First-principles data

NiSb7Te6 in C2/m, close pair; DFT-PBEsol; shortest Ni–Ni distance 4.199 Å
triclinic Mg₄NiB₁₅ in P1, dopants on mutually distant sites; DFT-r2SCAN; shortest Ni–Ni distance 3.710 Å